DFT results

| formula | symmetry | method | volume [Å³/atom] |
|---|---|---|---|
| intermetallic CaLaAuZn | F-43m | DFT-HSE06 | 26 |